Computed values

## gaseous GaCl(OEt), name: chloro(ethoxo)gallium
ωB97M-V//ωB97X-D3(BJ) results
change in the cation's energy on relaxing from the neutral's geometry: -1.19 eV
change in the anion's energy on relaxing from the neutral's geometry: -0.75 eV

## bare W(110) slab, reaction BuNH2 → C4H10N* + H* (by C-H scission; BuNH2 = butylamine), in-plane cell area 1.13 nm²
RPBE//r2SCAN+rVV10 results
remark: r2SCAN+rVV10 missed its lab check on barriers
activation barrier (from the adsorbed state): 0.87 eV
transition-state energy (relative to the separated reactants): 0.40 eV

## tetragonal GeO2, F_i migration, path: the lowest for long-range travel along one line, charge +1
r2SCAN meta-GGA results
remark: a rival form or path lies close; not checked against measurements
lowest principal value of the saddle's elastic dipole less the ground state's orientation average (positive if it expands the crystal): -14.7 eV
middle principal value of the saddle's elastic dipole less the ground state's orientation average (positive if it expands the crystal): -3.0 eV
highest principal value of the saddle's elastic dipole less the ground state's orientation average (positive if it expands the crystal): 9.8 eV

## Zr5ZnSn3 in P63/mcm, r2SCAN structure
r2SCAN with spin–orbit coupling + Boltzmann transport with a constant mean free path results
remark: the same calculation in r2SCAN missed its lab check; so anisotropic that a polycrystal's value can lie far from the mean
ordinary weak-field Hall coefficient at 295 K (negative if electron-like) (field along a): -3.76 ×10⁻¹⁰ m³/C
ordinary weak-field Hall coefficient at 295 K (negative if electron-like) (field along c): 13.4 ×10⁻¹⁰ m³/C
ordinary weak-field Hall coefficient at 295 K (negative if electron-like) (averaged over directions): 1.95 ×10⁻¹⁰ m³/C